First-principles data

ScZr₃C₂ (P3̄m1)
functional: r²SCAN
density: 5.44 g/cm³
energy above competing phases: 47 meV/atom
cohesive energy: 6.75 eV/atom
states at Fermi level: 0.44 per eV per atom

ZnHfN₂ (R32)
functional: r²SCAN
volume: 16.4 Å³ per atom

NiGaSb (F4̄3m)
functional: r²SCAN
energy of formation: -0.23 eV per atom

(0 0 1)-oriented BaLa₂NiO₅ surface (P4̄2₁m)
functional: r²SCAN+U+rVV10
ionization potential: 1.35 eV

ScHf₃Pt₄Sn₄ (P4̄3m), neutral missing hafnium atom (V_Hf), Hf-rich limit
functional: r²SCAN
defect formation energy: 4.41 eV

Pb₆BiCuTi₁₆O₄₀ (P1)
functional: r²SCANh
volume: 13.6 Å³ per atom

Zr6AlSn (P-6m2)
functional: r²SCAN
bulk modulus: 104 GPa

BaThSc2OsGeN (P4/nmm)
functional: r²SCAN
shear modulus: 38 GPa
Young's modulus: 93 GPa

fcc rhodium metal
functional: r²SCAN
shear modulus: 162 GPa
Young's modulus: 409 GPa
lab value: shear modulus 153 GPa, Young's modulus 380 GPa (fcc, 298 K, annealed)

La₂Zn₂O₅ (Pnma)
functional: r²SCAN+U
shear modulus: 43 GPa
Young's modulus: 116 GPa

Hf₉Si₈N₁₆ (P6₃/mcm)
functional: r²SCAN
net moment: 0.00 μB per atom

Ba₂Bi₂O₅ (P3₁21)
functional: r²SCAN+U
net moment: 0.00 μB per atom

aluminium tantalate (AlTaO₄) (Cmmm)
functional: HSE06
theoretical band gap: 3.47 eV

CsNbSe₂ (P6₃/mmc)
functional: G0W0@r²SCAN (with r²SCAN's spin-orbit coupling added)
theoretical least direct gap by G0W0 with spin-orbit coupling: 1.25 eV
theoretical excess of the least direct gap over the band gap by G0W0 with spin-orbit coupling: 0.67 eV

KCuO (Cmcm)
functional: HSE06
net moment: 0.00 μB per atom

Fe3CoAl4 (P4/mmm), (001) surface
functional: r²SCAN
surface energy: 2.54 J/m²

Na₂PdPtCuAg (P1̄)
functional: PBEsol
volume: 17.4 Å³ per atom

Ac₂MgTiS₆ (P2₁/c)
functional: r²SCAN+rVV10
shear modulus: 36 GPa
Young's modulus: 93 GPa

antiperovskite Ca3BiN (Pm-3m)
functional: r²SCAN
density: 4.89 g/cm³
energy above competing phases: -124 meV/atom
cohesive energy: 3.88 eV/atom

(101̄3)-oriented PtReN₂ surface (P6₃/mmc)
functional: PBEsol
surface energy: 2.82 J/m²

Cd₂Cr₃IrS₈ (C2/m)
functional: r²SCAN
energy of formation: -0.82 eV per atom

MgIn2SnN4 (Pc), (230) surface
functional: r²SCAN+rVV10
remark: may be polar
surface energy: 1.82 J/m²

(1 1 0)-oriented ordered InSb₀.₅As₀.₅ surface (I4̄2d)
functional: r²SCAN+rVV10
surface energy: 0.61 J/m²

celestine (SrSO4) (Pnma)
functional: r²SCAN
hole mass in the heaviest direction: 17.24 mₑ
holes' distance to the next band at their edge: 0.12 eV
holes' least distance to the next band, among the states near their edge: 0.00 eV
distance from the holes' edge to the other spin's: 0.00 eV

Co₄SnS₈ (F4̄3m)
functional: r²SCAN
volume: 17.8 Å³ per atom

ScNiP (Pnma)
functional: HSE06
theoretical band gap: 0.00 eV

SrSnTe₂ (Fd3̄m)
functional: HSEsol
theoretical band gap: 2.00 eV

Pt₄CuAl (Cmmm)
functional: PBEsol
density: 17.13 g/cm³
energy above competing phases: 23 meV/atom
states at Fermi level: 0.53 per eV per atom

(2 1 1)-oriented TiNiCu₂ surface (Pmmn), spin-restricted
functional: r²SCAN
work function: 4.42 eV

NaLi₅Au₃Sn₃ (P3m1)
functional: a learned potential, on slabs that it relaxed and DFT didn't
mean surface energy of the equilibrium shape, from slabs that a learned potential relaxed and DFT didn't: 0.51 J/m²
share of the equilibrium shape on its main form of face, from slabs that a learned potential relaxed and DFT didn't: 56 %
flatness of the equilibrium shape, from slabs that a learned potential relaxed and DFT didn't: 2.5
elongation of the equilibrium shape, from slabs that a learned potential relaxed and DFT didn't: 1
sphericity of the equilibrium shape, from slabs that a learned potential relaxed and DFT didn't: 0.76

Na₂TiAs₂ (Ibam)
functional: PBEsol
shear modulus: 10 GPa
Young's modulus: 26 GPa

Hf₂Sn (P6₃/mmc), neutral missing hafnium atom (V_Hf), Hf-rich limit
functional: r²SCAN
defect formation energy: 1.00 eV